Simulation summary

1. bare Cu(111), reaction [C4H9S]* + Zr(NMe2)4 → NMe2* + [C4H9S]Zr(NMe2)3 (Zr(NMe2)4 = tetrakis(dimethylamido)zirconium) at a full inhibitor layer of butanethiol (bound by BuSH → C4H9S* + ½ H2; 6.1 per nm²), less one molecule per cell,, 1.48 nm² cell, gas at 10 Pa: transition-state theory on r²SCAN+rVV10 (remark: not checked against measurements; a higher saddle may lie on the way; a surface atom is drawn up, over an unknown barrier; an inhibitor lifts off the surface, over an unknown barrier; from a constrained structure, not a true saddle; the separated products may be too high; the true top may be higher; with estimated vibrations) log10 of the site-normalized net reaction rate in s⁻¹ at 150 °C, with competing channels neglected -32.8, log10 of the site-normalized net reaction rate in s⁻¹ at 250 °C, with competing channels neglected -27.4, log10 of the site-normalized net reaction rate in s⁻¹ at 350 °C, with competing channels neglected -23.7